First-principles data

compound  symmetry  functional  mean atomic volume [Å3/atom]
lutetium iron germanide LuFe4Ge2  Pnnm  r2SCAN  14.6